1. Os5Ti4Ge in R-3m: DFT-r2SCAN bulk modulus B 268 GPa